{"compound": "Hf2Pt2GaBi", "space_group": "I-42d", "system": "(110) surface, 8.9 Å film", "method": "MS1", "workfunction [eV]": 4.06}
{"compound": "BaSr2Ag6", "space_group": "P6/mmm", "system": "(10-10)-oriented surface, 14.2 Å film", "method": "PBEsol", "workfunction [eV]": 3.36}
{"compound": "Nb2Au3", "space_group": "I4/mmm", "system": "(110)-oriented surface, 8.1 Å film", "method": "HSEsol", "workfunction [eV]": 4.50}
{"compound": "ZrRhAs", "space_group": "Pnma", "system": "(010) surface, 5.9 Å film", "method": "PBEsol", "workfunction [eV]": 4.24}